Calculations on Mg-substituted InSb (F-43m, 1.56% Mg occupancy on the In site, 2.3×10²⁰ cm⁻³) (periodic impurity array (q = 0), undoped r2SCAN+rVV10 latt. params., w/o SOC) with TASK on r²SCAN geometries (remark: not checked against measurements) yield a relative band velocity at E_F (doped/undoped, with the dopant-array band-folding correction) of 0.98, a retained spectral weight (unfolded band, Fermi surface) of 99 %, a projection of the band onto Mg atoms at the Fermi surface of 0.1 % and a fraction of the band on the replaced host atom prior to doping, at the Fermi surface of 0.3 %.

Calculations on the band of the bend of NH bonded to two Si (the higher in wavenumber of 2 such; 2 modes per cell) at the reacting site after the step N-H* + N-Hf(NH2)3* → (N)2Hf(NH2)2* + NH3 (earlier: HfCl4 binds at N-H and loses Cl as HCl, then NH3 replaces the grafted group's Cl with NH2, releasing HCl (three times)) on β-Si3N4(0001) with surface densities of 6.0 nm⁻² for NH2 and 6.0 nm⁻² for NH (slab model with a cell area of 1.5 nm²) with DFT (PBEsol) (remark: not checked against measurements; the product may have lower forms; rough, from few k-points) yield a sum of the two in-plane components of the infrared intensity per cell of 320 km/mol.

With HSE06 hybrid DFT, we obtain for interstitial oxygen near the interface between amorphous La2O3 and the underlying amorphous SiO2 (1.8 Å deep in the amorphous La2O3 measured from interface #1, number of La bonds 4 for charge +2 e and 4 for charge -2 e) (remark: one site in one model; the defect moves or rebonds away from this site; not converged with the cell's size; its depth differs with its charge; this method missed its lab check) an ε(+2/0) − E_VBM, a-La2O3 of 1.34 eV, a depth of the (+2/0) defect level below the conduction band edge of amorphous La2O3 of 3.39 eV, an ε(+2/0) − E_VBM, a-SiO2 of 3.42 eV and a depth of the (+2/0) defect level below the conduction band edge of amorphous SiO2 of 4.05 eV.

With r2SCAN meta-GGA, we obtain for phosphorus occupying nickel sites at a Σ7 (321)/[-111] symmetrical tilt boundary in NiAl with the CsCl structure (boundary loaded with 1.09 solute atoms per nm²) a nearest-neighbour P–Ni spacing (minimum) of 2.28 angstrom, a nearest-neighbour P–Al spacing (minimum) of 2.41 angstrom and a segregation-induced normal expansion of the grain boundary, relative to the undecorated boundary of 0.12 angstrom.